Simulation summary

compound; symmetry; system; functional; isotropic ¹¹B hyperfine coupling a [MHz]; axial ¹¹B hyperfine coupling b (A∥ = a + 2b) [MHz]; quadrupole coupling eQVzz/h of ¹¹B [MHz]; net spin on the atom (in its Voronoi cell) [electrons]
h-boron nitride; No. 194; Mg substituting for B (Mg_B), at the measured lattice, charge 0, spin 1/2, about C1 symmetry, nucleus: B with 3 N at 1.39 to 1.47 Å, 3.02 Å from the atom with the most spin; PBEsol on HSE06 geometries; -4.84; 1.34; 3.51; 0.003